a parallel bilayer of H-WTe2 on SnS2 in AbC CaC stacking, sites lettered from the bottom, anions in capitals, strained to a common lattice | HSE06-D3(BJ) on r2SCAN+rVV10 geometries (remark: not checked against measurements; sensitive to the layer spacing, which this method didn't relax) | energy relative to AbC AbA stacking: 135.54 meV per unit cell